## the reaction dmpd* → CH3C(CH2)CHC(CH2)CH2* + H* on Ru(10-15), dmpd: 2,4-dimethylpentadienyl
rev-vdW-DF2 results
remark: this method missed its lab check
intrinsic activation energy of the surface step, from the adsorbed reactant: 0.77 eV

## the gas-phase dissociation WO2Cl2⁻ → WO2Cl⁻ + Cl
ωB97M-V//ωB97X-D3(BJ) results
remark: not checked against measurements
fragmentation energy at 0 K: 4.23 eV

## Si0.5Ge0.5(100)-(2×1), with one Cl on each dimer atom, etch step (*Ge)2GeCl2 + Cl2(g) → (*Ge)GeCl3 + *GeCl (Cl2 breaking the Ge-Ge back bond; once the site has reacted with 1 Cl2), at a site where one Ge atom starts bonded to Cl at 2.14, Cl at 2.25, Ge at 2.43, Ge at 2.53 Å, 1.22 nm² cell
RPBE//r²SCAN+rVV10 results
remark: r2SCAN+rVV10 missed its lab check on barriers; a lower path may exist; includes the strain of a crowded layer; one random arrangement of the alloy
barrier height measured from the adsorbed state: 1.00 eV
apparent activation barrier relative to the separated reactants: 1.11 eV
backward reaction barrier: 2.39 eV
overall activation barrier (maximum energy increase from any state to a subsequent one): 1.11 eV

## Rb + Re system (two neutral atoms in free space), energies in the center-of-mass system, collision at zero impact parameter, lowest state found
scalar-relativistic CCSD(T) results
remark: not checked against measurements; lacks spin-orbit coupling, which matters here
r_min at 10 eV: 1.760 Å
r_min at 30 eV: 1.485 Å
r_min at 100 eV: 1.189 Å

## cyclo[CH2CH2CH2CH2CH2] adsorbed on N-terminated ε-TaN(10-11)
r²SCAN+rVV10//rev-vdW-DF2 results
remark: the same calculation in rev-vdW-DF2 missed its lab check
Ead (negative = bound): -0.92 eV
E_form using CH₄ gas and H₂ gas as references: 3.00 eV

## interstitial C at the (101)[010] symmetric tilt grain boundary in θ-CuAl2, 1.08 solute atoms per nm²
GGA-PBEsol results
remark: not checked against measurements; a lower structure of the clean boundary exists
minimum E_seg with respect to an equivalent bulk CuAl₂ site (negative if bound): -0.63 eV

## ferroelectric Pca2_1 Hf₀.₅Zr₀.₅O₂(001) film sandwiched between Mo(110) electrodes under short-circuit conditions, 8 cation planes thick, ordered alloy, bcc Mo strained to fit the film, abrupt single-domain model, polarization counted from cubic fluorite, with 1/2 N added for each outermost cation at its top interface, polarized toward the top interface, planes counted from the interface that the polarization points away from
r²SCAN+rVV10 results
remark: not checked against measurements
layer-resolved density of states at EF for cation layer 1: 0.083 per eV per cation
layer-resolved density of states at EF for cation layer 2: 0.0044 per eV per cation
layer-resolved density of states at EF for cation layer 3: 0.00024 per eV per cation
layer-resolved density of states at EF for cation layer 4: 2e-05 per eV per cation
layer-resolved density of states at EF for cation layer 5: 3.5e-05 per eV per cation
layer-resolved density of states at EF for cation layer 6: 0.00046 per eV per cation

## clean (0001)-oriented α-Al₂O₃ surface, surface Al atom (bonded to 3 O, and to Cl of the adsorbate; 0.2 Å above the adsorbate-free surface's top heavy atom; one of 2 alike) beside intact adsorbed Si2Cl6, coverage = 0.73/nm2
HSE06 ΔSCF on r²SCAN+rVV10 geometries results
remark: its lab check passed, but had no case like this; at best metastable, as a reacted form is lower
ΔEB(Al 2p3/2) relative to the substrate line: 0.22 eV

## gaseous BrF5, name: bromine pentafluoride
ωB97M-V//ωB97X-D3(BJ) results
remark: not checked against measurements
ionization energy without geometry relaxation: 13.48 eV
adiabatic ionisation energy: 12.94 eV
VEA: 1.40 eV
electron affinity (adiabatic): 3.72 eV

## amorphous InGaZnO4 of low density (4.75 g/cm³), Zn atom (bonded to 4 O at 1.90 to 2.17 Å), defect-free, quenched sample 2
r²SCAN results
remark: such values missed their lab check; a learned potential made the glass
⁶⁷Zn quadrupole coupling constant (C_Q): 24.0 MHz
EFG asymmetry parameter η: 0.51

## hexagonal titanium [P6₃/mmc], Mg substituting for Ti at the I2 intrinsic stacking fault on (0001)
RPBE on r²SCAN geometries results
remark: not checked against measurements
segregation energy at the site closest to the fault plane (negative = bound): -0.183 eV

## gas-phase EI fragmentation pathway SnCl₂(NH₂) + e⁻ → SnCl(NH₂) + Cl⁺ + 2e⁻
CCSD(T)//ωB97X-D3(BJ) results
remark: not checked against measurements
thermochemical onset at 0 K: 14.75 eV